DFT results

Compound & Space group & System & Functional & Remark & Result \\
\hline
NiₓZn₁₋ₓTiO₃ (x = 0.75) & R-3 & random alloy & r2SCAN+U & - & mixing enthalpy ΔH_mix 0.7 meV/atom; interaction parameter Ω 0.018 eV per shared site; net spin magnetic moment per atom 0.00 μB per atom \\
NiMgV₂O₇ & P2₁/c & random alloy & r2SCAN+U & - & mixing enthalpy ΔH_mix 0.0 meV/atom; interaction parameter Ω 0.001 eV per shared site; net spin magnetic moment per atom 0.00 μB per atom \\
BaCrₓCo₁₋ₓP₂O₇ (x = 0.5) & P-1 & random alloy & r2SCAN+U & - & mixing enthalpy ΔH_mix 1.7 meV/atom; interaction parameter Ω 0.074 eV per shared site; net spin magnetic moment per atom 0.00 μB per atom \\
Zn0.125Cu0.875WO4 & P2/c & random alloy & r2SCAN meta-GGA & The cell didn't keep the structure that is given, since it was strained by 7%, so its values are those of a distorted form & mixing enthalpy ΔH_mix 2.3 meV/atom; interaction parameter Ω 0.128 eV per shared site; net spin magnetic moment per atom 0.00 μB per atom; deviation from Vegard's law, (V − V_Vegard)/V_Vegard 0.8 % \\
AlₓCo₁₋ₓP (x = 0.933) & F-43m & random alloy & r2SCAN meta-GGA & - & mixing enthalpy ΔH_mix 36.6 meV/atom; interaction parameter Ω 1.176 eV per shared site; net spin magnetic moment per atom 0.07 μB per atom; deviation from Vegard's law, (V − V_Vegard)/V_Vegard 0.9 % \\
CdₓMn₁₋ₓSe (x = 0.25) & P6₃mc & random alloy & r2SCAN+rVV10 & - & mixing enthalpy ΔH_mix 3.8 meV/atom; interaction parameter Ω 0.041 eV per shared site; net spin magnetic moment per atom 0.00 μB per atom \\
Ge0.875Rh0.125Se & Pnma & random alloy & r2SCAN+rVV10 & The cell didn't keep the structure that is given, since its layers have bonded to each other (one Rh-Se contact between them has closed from 3.13 to 2.43 Å), so its values are those of a distorted form & mixing enthalpy ΔH_mix 43.2 meV/atom; interaction parameter Ω 0.790 eV per shared site; theoretical density 5.83 g/cm^3; deviation from Vegard's law, (V − V_Vegard)/V_Vegard -3.2 % \\
NiₓZn₁₋ₓTiO₃ (x = 0.375) & R-3 & random alloy & r2SCAN+U & - & mixing enthalpy ΔH_mix 0.6 meV/atom; interaction parameter Ω 0.014 eV per shared site; net spin magnetic moment per atom 0.00 μB per atom \\
Zn0.75Cu0.25WO4 & P2/c & random alloy & r2SCAN meta-GGA & - & mixing enthalpy ΔH_mix 5.3 meV/atom; net spin magnetic moment per atom 0.00 μB per atom \\
ZrₓCr₁₋ₓO₂ (x = 0.625) & P2₁/c & random alloy & r2SCAN meta-GGA & - & mixing enthalpy ΔH_mix 60.6 meV/atom; interaction parameter Ω 0.776 eV per shared site; net spin magnetic moment per atom 0.00 μB per atom; deviation from Vegard's law, (V − V_Vegard)/V_Vegard 1.7 % \\
CaV0.125Ti0.875O3 & Pnma & random alloy & r2SCAN+U & - & mixing enthalpy ΔH_mix 2.0 meV/atom; interaction parameter Ω 0.090 eV per shared site; net spin magnetic moment per atom 0.00 μB per atom \\
NiₓMg₁₋ₓMoO₄ (x = 0.625) & P2/c & random alloy & r2SCAN+U & - & mixing enthalpy ΔH_mix 0.9 meV/atom; net spin magnetic moment per atom 0.00 μB per atom \\